Computed values

| Compound | System | Theory | Remark | Thermochemical threshold at 0 K [eV] |
|---|---|---|---|---|
| the gas-phase ion-pair formation e⁻ + Co(CO)(NO)(py) → Co(NO)(py)⁻ (rearranged) + CO⁺ + e⁻ | py: pyridine | B2GP-PLYP-D3(BJ)//ωB97X-D3(BJ) | not checked against measurements | 14.17 |